Task: estimate the HSE06 result for a (010) slab of C1 Hf3 N2 Nb1 (space group Imm2, #44) (9.0 Å film).
Answer: average DOS within approximately ±0.2 eV of the Fermi level 0.458 states/eV per atom

Q: What does r²SCAN give for the (11-20) surface of MoRhCo2 (space group P3m1) (5.3 Å film)?
A: The average DOS within approximately ±0.2 eV of the Fermi level is 0.925 states/eV per atom, the spin polarization near the Fermi level is -28.63 % and the largest on-site spin moment is 2.156 μ_B.